Computed values

formula  space group  functional  formation enthalpy [eV/atom]
MnVO₃  Cc, No. 9  DFT (r2SCAN)  -2.36